Simulation summary

Q: What does r²SCAN with spin–orbit coupling give for MgZnSnSe$_{4}$ in I$\bar{4}$, no. 82?
A: The undoped electrical conductivity over relaxation time at 900 K is 0.00021 ×10¹⁸ per Ω m s.

Task: estimate the r²SCAN result for Ca$_{3}$P$_{3}$N$_{7}$ in P2/c, no. 13 (absolute temperature 300 K).
Answer: median group velocity of heat-carrying phonons along the direction of highest thermal conductivity 2.4 km/s and median lifetime of heat-carrying phonons along the direction of highest thermal conductivity 0.83 ps